crystal  symmetry  theory  volume per atom [A^3/atom]
InSnTe2Zr2  P-4m2  r2SCAN meta-GGA  24.4